DFT results

Within HSE06+D3(BJ), neutral Sn_{Hf} (next to 5 Se and 1 Te) in Hf2SnSe5Te (space group Cm) (27-atom supercell) is found to have a theoretical maximum gap around the Fermi energy of 0.297 eV and a theoretical energy gap between occupied and unoccupied states of 0.297 eV.

Sc5RhPd4 (space group P4/mmm) was studied in HISS, where its theoretical band gap equals 0.00 eV.

Within HSE06, the (100) surface of AlB2PAs2 (space group Imm2) (7.0 Å thick film) is found to have an ionisation energy of 5.94 eV.

Neutral V_{Y} (next to 2 Al and 6 Zn) in Y4Zn3Al (space group Pmmm) (32-atom supercell) was studied in SG4, where its DOS near EF (about ±0.4 eV) equals 0.816 states/eV per atom.

Neutral In_{As} (site 1 of 5) in In2Ga5P2As5 (space group Cm) (relative to the pure elements, supercell of 42 atoms) was studied in HSE06 (remark: doubtful: it includes the strain energy of another functional's geometry), where its defect formation energy equals 3.34 eV.

Within r²SCAN, neutral Li_{i} in Li2SrSnSe4 (space group I-42m) (32-atom supercell) is found to have a theoretical maximum gap around the Fermi energy of 1.937 eV and a theoretical energy gap between occupied and unoccupied states of 0.000 eV.

Within rev-vdW-DF2+U, the (11-20) surface of MgHg2Zn2Te5 (space group R3m) (8.9 Å thick film) (remark: doubtful: it includes the strain energy of another functional's geometry) is found to have a specific surface energy of 0.30 J/m².

Within HSE06, a neutral Fe vacancy (3-fold site) in Fe12B5Si (space group Immm) (36-atom cell) is found to have a DOS near EF (about ±0.4 eV) of 0.297 states/eV per atom, a spin polarization P close to the Fermi level of -23.11 %, a net magnetic moment of the simulation cell (spin only) of 61 μB and a largest single-site spin moment (m_max) of 3.002 μB.